Simulation summary

V<sub>2</sub>MnSe<sub>4</sub>S<sub>2</sub> (#160) by r²SCAN+rVV10 → shear modulus μ 23.1 GPa, tensile modulus 58.2 GPa, ν 0.26, crystal density 5.01 g/cm^3, K 34.0 GPa, elastic anisotropy index Aᵁ 4.1
AgBaF<sub>6</sub> (#2) by r2SCAN → elastic constant C<sub>24</sub> 3.8 GPa, elastic constant C<sub>25</sub> 6.5 GPa, elastic constant C<sub>26</sub> 0.5 GPa, elastic constant C<sub>34</sub> 9.6 GPa, elastic constant C<sub>35</sub> 4.0 GPa, elastic constant C<sub>36</sub> 5.2 GPa